First-principles data

compound  space group  method  volume [A^3/atom]
PdBaO3  C2/m  GGA-PBEsol  14.6
GaAg2BS4  C2  PET-OMAD-S (machine-learned potential)  18.3